* K3SbSe4 (potassium tetraselenoantimonate) in I-43m: r²SCAN+rVV10 G-modulus 4 GPa, Young's modulus 11 GPa